Computed values

Q: What does PET-MAD-S 1.6 (machine-learned potential) give for Hf4GaGe (space group P4/mbm) (2 + 2 superlattice)?
A: The formation energy is -0.6 eV/atom.

Task: estimate the DFT (LDA) result for LaScAl2O6 (space group P4/mmm) ((2+2) SL) (remark: doubtful: it includes the strain energy of another functional's geometry).
Answer: formation energy -3.5 eV/atom